AuPt2Ba6N (space group R3)
functional: DFT (r2SCAN)
resistivity times mean free path along worst axis: 99.1 ×10⁻¹⁶ Ω m²
spin polarisation of current: 7 %

AgRuSc4 (space group P4/mmm)
functional: DFT (r2SCAN)
resistivity times mean free path along worst axis: 29.2 ×10⁻¹⁶ Ω m²
spin polarisation of current: 7 %